DFT results

Formula	Space group	Case	lab value	Theory	Remark	ω_max(Γ) [cm⁻¹]
Nb2O5	C2/m	-0.8% axial strain in the [100] direction	unstrained Nb2O5 (N, C2/m): highest zone-centre phonon 995 cm⁻¹ (298 K)	r²SCAN	without LO-TO splitting	969
Mg3Zn2SeTe4	R3m	-	-	PET-OMAD-S (machine-learned potential)	without LO-TO splitting	308